Simulation summary

| crystal | symmetry | theory | elastic stiffness coefficient c44 [GPa] | Poisson's ratio (Hill) |
|---|---|---|---|---|
| trigonal C8Hf3Si5 | P3m1, #156 | PET-OMAD-S (machine-learned potential) | 18.15 | 0.358 |